Compound; Symmetry; System; Method; Remark; Defect formation enthalpy ΔHf [eV]
Al₂As₃Ga₄P₃; Pm, No. 6; neutral P_As defect (site 2 of 3), supercell size: 24 atoms, reference: pure elements; PBEsol; -; -0.21
CrNb; Pm3̄m, No. 221; neutral Cr_Nb defect, in the chromium-rich limit, using a cell of 32 atoms; r²SCAN+rVV10; -; 1.03
AuBi₂Ni; P3̄m1, No. 164; neutral Bi_Ni defect, supercell size: 36 atoms, reference: pure elements; HSE06; doubtful: it includes the strain energy of another functional's geometry; 1.80
RbTlC2O6; R-3; neutral Tl interstitial, 30-atom cell, from the pure elements; SevenNet-0 (machine-learned potential); -; 0.37
stishovite (SiO2); P42/mnm; neutral O interstitial, 24-atom cell, O-rich; r²SCAN+D3(BJ); doubtful: it includes the strain energy of another functional's geometry; 5.74
BrH₃O; -; neutral V_O defect in a sheet, supercell size: 35 atoms, reference: pure elements; PBEsol; -; 4.67
As₂SSe₂; R3̄m, No. 166; neutral Liᵢ defect, supercell size: 35 atoms, reference: pure elements; OFR2; doubtful: it includes the strain energy of another functional's geometry; -0.78
Al2Si2O7; P21/c; neutral O vacancy (site 3 of 4), 44-atom cell, from the pure elements; r2SCAN; -; 5.61
CdS₃Zn₂; R3m, No. 160; neutral Sᵢ defect, supercell size: 24 atoms, reference: pure elements; PBEsol; -; 1.72
ordered Cd₀.₁₂₅Zn₀.₈₇₅S₀.₇₅Te₀.₂₅; Cm, No. 8; neutral V_S defect (site 4 of 4), supercell size: 32 atoms, reference: pure elements; r2SCAN; -; 4.10
ordered Cd₀.₂₅Zn₀.₇₅S₀.₅Te₀.₅; P3m1, No. 156; neutral V_Zn defect (next to 4 Te), supercell size: 32 atoms, reference: pure elements; PBEsol; doubtful; 1.73
MgMoPd₆; P4/mmm, No. 123; neutral Mo_Pd defect (next to 2 Mg, 2 Mo and 8 Pd), supercell size: 32 atoms, reference: pure elements; r2SCAN; -; 0.88